DFT results

Within transition-state theory on rev-vdW-DF2//r2SCAN+rVV10, the reaction O-H* + WF6 → O-WF5* + HF (first ligand exchange) on dried amorphous SiO2, with strained, exposed Si and 1.4 free OH per nm² (1.45 nm² cell) (remark: r2SCAN+rVV10 missed its lab check on barriers; may bind too strongly, as part of the slab is held; one patch of a glass that a learned potential made) is found to have a log10 surface reaction rate constant (s⁻¹, from the adsorbed state, 100 °C) of 2.1, a log10 surface reaction rate constant (s⁻¹, from the adsorbed state, 200 °C) of 4.1, a log10 surface reaction rate constant (s⁻¹, from the adsorbed state, 300 °C) of 5.5 and a log10 surface reaction rate constant (s⁻¹, from the adsorbed state, 400 °C) of 6.4. The reaction SnH4(g) → SnH3* + H* (dissociative adsorption) at the two atoms of one dimer (bare Si and bare Si) on clean Si(001)-2×1 (2.36 nm² cell) was studied in transition-state theory on r2SCAN+rVV10 (remark: this method missed its lab check on barriers; a barrierless path may exist), where its log10 k_ads→TS (k in s⁻¹) at 400 °C equals 11.6, its log10 k_ads→TS (k in s⁻¹) at 600 °C equals 11.6, its log10 k_ads→TS (k in s⁻¹) at 800 °C equals 11.7 and its log10 k_ads→TS (k in s⁻¹) at 1000 °C equals 11.7. Within transition-state theory on r2SCAN+rVV10, the etch step (*Si)2(*SiH)GeF + HF(g) → (*Si)2GeF2 + *SiH2 (HF breaking the Ge-Si dimer bond) on H-terminated Si₀.₅Ge₀.₅(100)-(2×1) surface with one H per dimer atom (at a site where one Ge atom starts bonded to F at 1.76, Si at 2.40, Si at 2.41, Si at 2.45 Å, 1.22 nm² cell) (remark: this method missed its lab check on barriers; one random arrangement of the alloy) is found to have a log10 k_ads→TS (s⁻¹) at 25 °C, adsorbed state as reactant of -13.5, a log10 k_ads→TS (s⁻¹) at 250 °C, adsorbed state as reactant of -2.2 and a log10 k_ads→TS (s⁻¹) at 600 °C, adsorbed state as reactant of 3.8. Within transition-state theory on r2SCAN+rVV10, the etch step (*N)ZrF3 + HF(g) → *NH + ZrF4(g) (HF breaking the last Zr-N back bond; once the site has reacted with 2 HF; Zr in place of the reacting Si atom; the site also has a dative bond to *NH2) on NH₂/NH-terminated β-Si₃N₄(0001) (6.0 NH₂/nm², 6.0 NH/nm²) (1.50 nm² cell) (remark: this method missed its lab check on barriers; the products lie above the transition state) is found to have a log10 of the elementary-step rate constant in s⁻¹ from the adsorbed state at T = 25 °C of -4.9, a log10 of the elementary-step rate constant in s⁻¹ from the adsorbed state at T = 250 °C of 2.6 and a log10 of the elementary-step rate constant in s⁻¹ from the adsorbed state at T = 600 °C of 6.6. The reaction SiH3(NiPr2) → SiH3* + NiPr2* (dissociative adsorption) on bare p(2×2) reconstruction of Ge(100), dimers buckled (1.28 nm² cell) was studied in transition-state theory on rev-vdW-DF2//r2SCAN+rVV10 (remark: r2SCAN+rVV10 missed its lab check on barriers), where its log10 k_ads→TS (k in s⁻¹) at 100 °C equals 1.8, its log10 k_ads→TS (k in s⁻¹) at 200 °C equals 4.0, its log10 k_ads→TS (k in s⁻¹) at 300 °C equals 5.5 and its log10 k_ads→TS (k in s⁻¹) at 400 °C equals 6.5.